[HISS] monoclinic Au3HfHgLi (Cm): average DOS within approximately ±0.4 eV of the Fermi level = 0.279 states/eV per atom
[PBEsol] orthorhombic ordered ZnS0.2Te0.8 (Imm2): calculated E_g = 0.94 eV
[HSE12s] monoclinic aluminum niobate (C2/c), neutral interstitial hydrogen, periodic cell with 24 atoms: calculated largest energy gap near the Fermi level = 2.862 eV, calculated energy separation between the highest filled and lowest empty states = 1.524 eV, total spin magnetic moment of the cell = 1 μB, largest local magnetic moment (spin contribution) = 0.799 μB
[SevenNet-0 (machine-learned potential)] Ti2FeIn (P4/mmm): min. optical phonon freq. at Γ (imag. as negative) = 84.34 cm⁻¹
[OFR2] TiW2Al9 (Fmmm) (remark: doubtful: it includes the strain energy of another functional's geometry): E_f = -0.25 eV/atom
[WC] cubic ordered Sr0.25Ca0.75O (Pm-3m), silver on the strontium site, substituted fraction x = 1/4: total spin magnetic moment of the cell = 1 μB, largest local magnetic moment (spin contribution) = 0.337 μB
[r2SCAN] tetragonal perovskite PTO, strontium on the titanium site, substituted fraction x = 1/8: cell length a = 3.832 angstrom, lattice constant c = 4.801 angstrom, ⟨d_NN⟩ (dopant site, 5-fold coordination) = 2.383 angstrom, change in average atomic volume = 6.462 %
[GAM] tetragonal Ba3O7Ru2 (I4/mmm), neutral barium vacancy (9-fold site), periodic cell with 24 atoms (remark: doubtful): total spin magnetic moment of the cell = 10.72 μB
[HSE06] trigonal Cd2Hf3MgN6 (P31m): density = 9.101 g/cm^3, average nearest-neighbour interatomic distance = 2.121 angstrom, cell length a = 5.710 angstrom, lattice constant c = 5.612 angstrom, Mg–neighbour distance averaged over the 4 closest atoms = 2.133 angstrom, Cd–neighbour distance averaged over the 4 closest atoms = 2.273 angstrom
[r2SCAN] tetragonal HfNbPd (P4/nmm), (100) facet, thickness t = 6.8 Å: average DOS within approximately ±0.2 eV of the Fermi level = 0.952 states/eV per atom
[r2SCAN] tetragonal CrRh4Ti5 (P4/mmm), (110) facet, thickness t = 6.3 Å: net spin moment = 0.29 μB/atom
[PBEsol] orthorhombic Mg2SiZn (Amm2): volume per atom = 18.5 Å3/atom